Compound & Symmetry & System & Functional & Remark & Change in defect formation energy at +2% biaxial strain in the (001) plane, most favorable orientation, charge state 0 [meV] \\
\hline
diamond cubic Si & Fd$\bar{3}$m, no. 227 & Bi substitutional adjacent to a Te substitutional (BiSi–TeSi), lowest-energy structure taken separately for each charge & HSE06 & a charge isn't stable at this strain & -458 \\